Computed values

Within vdW-DF-cx, trigonal W$_{2}$S$_{3}$Te (space group P3m1) (remark: doubtful: it includes the strain energy of another functional's geometry) is found to have an energy of formation of -0.73 eV/atom.
tetragonal HfTiCN (space group P4/mmm) ((001) plane strained biaxially by -1%) was studied in DFT-PBE, where its lowest optical phonon at the zone centre (negative if imaginary) equals 221.1 cm⁻¹.
trigonal H$_{2}$CdO$_{2}$ (space group P$\bar{3}$m1) ((0001) plane strained biaxially by -2.4%) was studied in r2SCAN+D4, where its energy relative to the unstrained cell equals 6.087 meV/atom and its mean in-plane stress, positive in tension equals -3.922 GPa.
orthorhombic W$_{3}$Nb$_{2}$ (space group Fmmm) was studied in DFT-PBEsol, where its volume equals 16.3 Å³/atom.